crystal; symmetry; system; theory; result
MoBr2Cl; Pmmn; -; r2SCAN+U+rVV10; "theoretical density 4.23 g/cm³; E_compound − E_competing phases 38 meV atom⁻¹"
Pd7Ca3B2; R-3m; -; r²SCAN; "theoretical density 7.41 g/cm³; E_compound − E_competing phases 22 meV atom⁻¹; cohesive energy of the solid 4.60 eV/atom; density of states at the Fermi level 0.19 per eV per atom"
CoCa16Si7O32; P1; -; r²SCAN; "theoretical density 3.38 g/cm³; E_compound − E_competing phases 20 meV atom⁻¹; cohesive energy of the solid 6.07 eV/atom"
WBiSbO6; C2; -; r²SCAN; "theoretical density 7.97 g/cm³; E_compound − E_competing phases 13 meV atom⁻¹; cohesive energy of the solid 5.14 eV/atom"
C6Te2F12; P21/c; -; r2SCAN+rVV10; "theoretical density 3.37 g/cm³; E_compound − E_competing phases 325 meV atom⁻¹; cohesive energy of the solid 4.42 eV/atom"
GaInZnSe4; I-4; -; r2SCAN+rVV10; "theoretical density 5.32 g/cm³; E_compound − E_competing phases 2 meV atom⁻¹; cohesive energy of the solid 3.33 eV/atom"
Al4AuErSi2; R-3m; -; r²SCAN; "theoretical density 5.73 g/cm³; E_compound − E_competing phases -5 meV atom⁻¹; density of states at the Fermi level 0.19 per eV per atom"
La3SbI3; I4132; -; r²SCAN; "theoretical density 5.60 g/cm³; E_compound − E_competing phases -2 meV atom⁻¹; cohesive energy of the solid 4.14 eV/atom; density of states at the Fermi level 0.58 per eV per atom"
BiSbTe3; P2/m; -; r2SCAN+rVV10; "theoretical density 6.97 g/cm³; E_compound − E_competing phases 0 meV atom⁻¹; cohesive energy of the solid 2.77 eV/atom"
Ti32C16PN16; Cm; non-spin-polarized; r²SCAN; "theoretical density 5.08 g/cm³; cohesive energy of the solid 6.80 eV/atom; density of states at the Fermi level 0.319 per eV per atom"
Be3MgSi4N8; P1; non-spin-polarized; r²SCAN; "theoretical density 3.22 g/cm³; cohesive energy of the solid 5.73 eV/atom"
CdNiSc4; F-43m; -; r²SCAN; "theoretical density 4.65 g/cm³; E_compound − E_competing phases 1 meV atom⁻¹; cohesive energy of the solid 3.94 eV/atom; density of states at the Fermi level 0.98 per eV per atom"